Task: estimate the HSE06 ΔSCF result for an O atom (bonded to 2 Zn at 1.89 to 1.93 Å and 1 In at 2.01 Å; 6.0 Å from the defect's centre; 6.3 Å into the amorphous InGaZn4O7 from the interface) at N on O's site with added H (charge +5; spin moment 1 μB; 6.7 Å into the amorphous InGaZn4O7 from the interface) in a stack of amorphous InGaZn4O7 with an amorphous Al2O3 overlayer (remark: atoms' shifts narrowly missed their lab check; one small model of the interface; the mean of any spin-split line; includes a wider rearrangement of the stack; an unsure alignment; atoms move off their sites).
Answer: O 1s core-level shift relative to the same atom in the defect-free structure 0.50 eV

Q: What does r2SCAN ΔSCF on HSE06 geometries give for an O atom (bonded to 1 Si at 1.64 Å and 2 Hf at 2.15 to 2.27 Å; 2.6 Å from the defect's centre; 0.2 Å into the amorphous SiO2 from the interface) at interstitial H (charge -1; 0.5 Å into the amorphous SiO2 from the interface) in a stack of amorphous SiO2 with an amorphous Hf0.5Zr0.5O2 overlayer (remark: atoms' shifts narrowly missed their lab check; one small model of the interface; includes a wider rearrangement of the stack)?
A: The O 1s core-level shift relative to the same atom in the defect-free structure is 0.61 eV.

Task: estimate the PBEsol ΔSCF on HSE06 geometries result for an O atom (bonded to 3 Hf at 2.03 to 2.16 Å; 2.5 Å from the defect's centre; 3.4 Å into the amorphous HfO2 from the SiO2/HfO2 interface nearest the channel's upper face) at an O vacancy (charge 0; 2.7 Å into the amorphous HfO2 from the SiO2/HfO2 interface nearest the channel's upper face) in a stack of HfO2/SiO2 gate stack on Si(001) (remark: atoms' shifts narrowly missed their lab check; one small model of the interface; a final state kept from drawing electrons into an empty level; includes this model's interface dipole).
Answer: O 1s BE shift vs. the mean BE inside defect-free a-SiO2 on the channel's top surface -1.51 eV, initial-state component of the O 1s BE shift with respect to the mean line in the undefected amorphous SiO2 on the channel's upper face -0.20 eV and final-state (screening) part of the O 1s shift relative to the mean line inside the amorphous SiO2 on the channel's upper face without the defect -1.31 eV

Task: estimate the HSE06 ΔSCF on r2SCAN geometries result for an O atom (neighbours Zn at 1.88 Å (which has 3 O), In at 2.07 Å (5 O), In at 2.15 Å (5 O), Zn at 2.22 Å (5 O)) in amorphous mixed oxide of indium, gallium and zinc in the atomic proportions 2:1:3 (defect-free, quenched sample 3) (remark: not checked against measurements; a learned potential made the glass).
Answer: XPS chemical shift ΔEb of the O 1s level relative to its mean in the defect-free film 0.21 eV

Q: What does HSE06 ΔSCF on r2SCAN geometries give for an O atom (neighbours Zn at 1.90 Å (which has 3 O), In at 2.11 Å (6 O), In at 2.16 Å (3 O); 2.75 Å from the defect) at an O vacancy with one H 2.3 Å away (charge -1; as H on metal; the missing O was bonded to 1 In, 1 Ga and 1 Zn; the metals nearest to the vacant site are Ga at 1.6 Å, In at 1.8 Å, Zn at 2.6 Å, Zn at 2.9 Å and Ga at 3.4 Å) in amorphous In-Ga-Zn oxide (In:Ga:Zn = 2:1:1) (remark: not checked against measurements; a learned potential made the glass; metals trap two of the electrons, and in HSE06 such forms are almost never as stable as charge +1; without the cell's charged background, about 0.2 eV higher per unit of positive charge)?
A: The XPS chemical shift ΔEb of the O 1s level relative to its mean in the defect-free film is -0.99 eV.

Task: estimate the HSE06 ΔSCF result for an O atom (bonded to 3 Al at 1.71 to 1.87 Å; 1.8 Å from the defect's centre; 1.5 Å into the amorphous Al2O3 from the interface) at an O vacancy with added 2 H (charge 0; 2.2 Å into the amorphous Al2O3 from the interface) in a stack of amorphous SiO2 with an amorphous Al2O3 overlayer (remark: atoms' shifts narrowly missed their lab check; one small model of the interface).
Answer: O 1s core-level shift relative to the same atom in the defect-free structure 0.22 eV

Q: What does HSE06 ΔSCF on r2SCAN geometries give for an O atom (neighbours Zn at 1.98 Å (which has 4 O), Zn at 2.00 Å (4 O), In at 2.08 Å (5 O), In at 2.29 Å (6 O)) in amorphous In-Zn oxide (In:Zn = 1:5) (defect-free, quenched sample 5) (remark: not checked against measurements; a learned potential made the glass)?
A: The XPS chemical shift ΔEb of the O 1s level relative to its mean in the defect-free film is -0.19 eV.

Task: estimate the r2SCAN ΔSCF result for an O atom (of a hydroxyl; neighbours Ga at 1.87 Å (which has 4 O), Zn at 2.03 Å (4 O); H at 0.976 Å; 0.98 Å from the defect) at interstitial H (charge -1; as a hydroxyl; nearest metals Ga at 2.3 Å, Zn at 2.4 Å, Ga at 2.6 Å, Ga at 2.7 Å and Zn at 2.8 Å) in gallium zinc oxide (amorphous, 1 Ga per 2 Zn) (remark: a learned potential made the glass; it may ionize in a larger cell; metals trap two of the electrons, and in HSE06 such forms are almost never as stable as charge +1; without the cell's charged background, about 0.2 eV higher per unit of positive charge).
Answer: XPS chemical shift ΔEb of the O 1s level relative to its mean in the defect-free film 1.17 eV

Q: What does LAK ΔSCF on r2SCAN geometries give for an O atom (neighbours Zn at 1.88 Å (which has 4 O), Ga at 1.88 Å (4 O), Zn at 2.07 Å (3 O), Zn at 2.25 Å (4 O); 2.67 Å from the defect) at interstitial H (charge -1; as H on metal; nearest metals Zn at 1.6 Å, Zn at 1.8 Å, Ga at 2.9 Å, Zn at 3.2 Å and Zn at 3.3 Å) in gallium zinc oxide (amorphous, 1 Ga per 1 Zn) (remark: not checked against measurements; a learned potential made the glass; usually not the lowest form at this charge; without the cell's charged background, about 0.2 eV higher per unit of positive charge)?
A: The XPS chemical shift ΔEb of the O 1s level relative to its mean in the defect-free film is -0.42 eV.

Task: estimate the r2SCAN ΔSCF result for an O atom (of a hydroxyl; neighbours In at 2.09 Å (which has 6 O), In at 2.32 Å (6 O), In at 2.39 Å (7 O); H at 0.986 Å; 0.99 Å from the defect) at interstitial H (charge -1; as a hydroxyl; nearest metals In at 2.1 Å, In at 2.4 Å, In at 2.4 Å, In at 2.7 Å and In at 2.8 Å) in indium gallium oxide (amorphous, 2 In per 1 Ga) (remark: a learned potential made the glass; the structure isn't a minimum in HSE06; it may ionize in a larger cell; metals trap two of the electrons, and in HSE06 such forms are almost never as stable as charge +1; without the cell's charged background, about 0.2 eV higher per unit of positive charge).
Answer: XPS chemical shift ΔEb of the O 1s level relative to its mean in the defect-free film 0.92 eV

Task: estimate the LAK ΔSCF on r2SCAN geometries result for an O atom (neighbours Ga at 1.86 Å (which has 4 O), Ga at 1.90 Å (5 O), Ga at 1.90 Å (5 O)) in indium gallium oxide (amorphous, 1 In per 5 Ga) (defect-free, quenched sample 6) (remark: not checked against measurements; a learned potential made the glass).
Answer: XPS chemical shift ΔEb of the O 1s level relative to its mean in the defect-free film 0.04 eV

Task: estimate the PBEsol ΔSCF on r2SCAN+rVV10 geometries result for an O atom (bonded to C, and to Al of the surface; accepting an H bond from O) of intact adsorbed acetic acid on hydroxylated (1-102) surface of α-Al2O3 with OH coverages of 4.1 nm⁻² (terminal) and 4.1 nm⁻² (bridging) (coverage 0.82 per nm²) (remark: not checked against measurements; a bond of the surface opens).
Answer: O 1s core-electron binding energy shift (ΔCEBE) relative to O bound to C in an isolated AcOH molecule -1.76 eV

Task: estimate the r2SCAN ΔSCF on HSE06 geometries result for an O atom (bonded to 1 Si at 1.62 Å and 1 Hf at 1.96 Å with an angle of 141°; 3.8 Å from the defect's centre; 0.7 Å into the amorphous SiO2 from the interface) at interstitial O (charge -2; 1.1 Å into the amorphous HfO2 from the interface) in a stack of amorphous HfO2 on amorphous SiO2 (remark: atoms' shifts narrowly missed their lab check; one small model of the interface).
Answer: O 1s core-level shift relative to the same atom in the defect-free structure -0.58 eV

Task: estimate the PBEsol ΔSCF on r2SCAN geometries result for substitutional Al on the Si site neighboring substitutional O on the C site in 4H-SiC (4H polytype, charge +1, on the Si site with 4 C at 1.88 to 1.89 Å and the C site with 4 Si at 1.88 to 1.90 Å, atom: O with 3 Si at 1.95 to 1.97 Å and 1 Al at 2.07 Å, part of the defect) (remark: such values missed their lab check).
Answer: O 1s core-level binding energy shift relative to substitutional O on the C site in charge state +2 -0.38 eV

Task: estimate the HSE06 ΔSCF on r2SCAN geometries result for substitutional Zr on the Ga site neighboring a native O interstitial in beta-Ga2O3 [C2/m, no. 12] (charge +1, on the Ga site with 6 O at 1.94 to 2.07 Å and the O site with 3 Ga at 1.84 to 1.94 Å, atom: O with 1 O at 1.53 Å, 1 Ga at 2.05 Å and 1 Zr at 2.12 Å, part of the defect) (remark: such values missed their lab check).
Answer: ΔEB(O 1s) relative to the perfect-crystal O site average 2.21 eV

Q: What does PBEsol ΔSCF on r2SCAN+rVV10 geometries give for an O atom (in C9H24N3O3Zr; bonded to 2 O) of the adsorbed product of the step O-Zr(NEtMe)3* + O3 → O-Zr(NEtMe)2(NMeCHMe-OOOH)* (earlier: Zr(NEtMe)4 binds at O-H and loses NEtMe as HNEtMe) on α-cristobalite SiO2(101) surface with 4.9 single silanol groups per nm² (coverage 0.61 per nm²) (remark: not checked against measurements; the product may have lower forms; less sure, as electrons probably drifted into a level that the hole pulls down)?
A: The O 1s binding energy shift referenced to O bonded to 2 O in the free O3 molecule is -7.09 eV.

Task: estimate the HSE06 ΔSCF on r2SCAN geometries result for substitutional Sc on the Hf site neighboring substitutional Ta on the Hf site in monoclinic HfO2 [P21/c, no. 14] (charge 0, atom: O with 1 Ta at 1.93 Å, 1 Hf at 2.08 Å and 1 Sc at 2.23 Å, 1.9 Å from the defect) (remark: such values missed their lab check).
Answer: O 1s XPS chemical shift vs. the equivalent site in the defect-free crystal 0.16 eV and ΔEB(O 1s) relative to the perfect-crystal O site average -0.10 eV

Task: estimate the r2SCAN ΔSCF on HSE06 geometries result for an O atom (bonded to 2 Si at 1.62 to 1.65 Å with an angle of 150°; 3.2 Å from the defect's centre; 0.7 Å into the amorphous SiO2 from the interface) at a Si dangling bond (backed by three O) (charge 0; spin moment 1 μB; 3.2 Å into the amorphous SiO2 from the interface) in a stack of SiO2 on Si0.5Ge0.5(001) strained to Si (remark: atoms' shifts narrowly missed their lab check; one small model of the interface; the alloy is an ordered stand-in; the mean of any spin-split line).
Answer: O 1s core-level shift relative to the same atom in the defect-free structure -0.01 eV

Q: What does r2SCAN ΔSCF give for an O atom (neighbours Zn at 2.07 Å (which has 4 O), In at 2.14 Å (6 O), In at 2.18 Å (5 O), In at 2.25 Å (5 O)) in indium zinc oxide (amorphous, 2 In per 1 Zn) (defect-free, quenched sample 3) (remark: not checked against measurements; a learned potential made the glass)?
A: The XPS chemical shift ΔEb of the O 1s level relative to its mean in the defect-free film is 0.35 eV.

Q: What does r2SCAN ΔSCF give for an O atom (neighbours Ga at 1.83 Å (which has 4 O), Ga at 1.92 Å (4 O), Ga at 1.96 Å (5 O), Zn at 2.39 Å (5 O); 3.71 Å from the defect) at an O vacancy (charge +2; the missing O was bonded to 3 Ga; nearest metals Ga at 1.9 Å, Ga at 2.6 Å, Ga at 2.8 Å, Ga at 3.0 Å and Ga at 3.0 Å) in gallium zinc oxide (amorphous, 5 Ga per 1 Zn) (remark: not checked against measurements; a learned potential made the glass; includes a lasting rearrangement of the glass; without the cell's charged background, about 0.2 eV higher per unit of positive charge)?
A: The XPS chemical shift ΔEb of the O 1s level relative to its mean in the defect-free film is 0.42 eV.

Task: estimate the PBEsol ΔSCF on r2SCAN+rVV10 geometries result for an O atom (bonded to Mo, and to Si of the surface) of intact adsorbed MoOCl4 on 2×1-reconstructed Si(100) slab with both atoms of every dimer singly H-terminated (coverage 0.85 per nm²) (remark: not checked against measurements; partly dissociated, with a bond stretched by over 18%; at best metastable, as a reacted form is lower; a bond of the surface opens).
Answer: O 1s core-electron binding energy shift (ΔCEBE) relative to O bound to Mo in an isolated MoOCl4 molecule -3.35 eV

Q: What does PBEsol ΔSCF on r2SCAN+rVV10 geometries give for an O atom (in C12H21O2Ti; bonded to C and Ti; accepting an H bond from O; one of 2 alike) of the adsorbed product of the step O-H* + Ti(C5Me5)(OMe)3 → O-Ti(C5Me5)(OMe)2* + MeOH on hydroxylated anatase TiO2(001) surface (4.7 terminal OH/nm²) (coverage 0.78 per nm²) (remark: not checked against measurements; the real surface's full reconstruction is left out; the product may have lower forms)?
A: The core-level O 1s binding-energy shift (relative to O bonded to C and Ti in gaseous Ti(C5Me5)(OMe)3) is 0.15 eV.

Q: What does HSE06 ΔSCF on r2SCAN geometries give for substitutional Si on the La site neighboring an O vacancy in hexagonal La2O3 [P-3m1, no. 164] (charge +1, on the O site with 4 La at 2.37 to 2.45 Å, atom: O with 1 Si at 1.71 Å and 3 La at 2.57 to 2.68 Å, 1.7 Å from the defect) (remark: such values missed their lab check)?
A: The O 1s XPS chemical shift vs. the equivalent site in the defect-free crystal is 0.73 eV and the ΔEB(O 1s) relative to the perfect-crystal O site average is 0.86 eV.

Task: estimate the r2SCAN ΔSCF on HSE06 geometries result for an O atom (bonded to 2 Hf at 1.90 to 2.03 Å with an angle of 127°; 4.1 Å from the defect's centre; 2.4 Å into the amorphous HfO2 from the interface) at an O vacancy (charge +1; spin moment 1 μB; 3.2 Å into the amorphous HfO2 from the interface) in a stack of HfO2 film on the Si(001) substrate (remark: atoms' shifts narrowly missed their lab check; one small model of the interface; the mean of any spin-split line; not converged with the cell's size).
Answer: O 1s core-level shift relative to the same atom in the defect-free structure 0.56 eV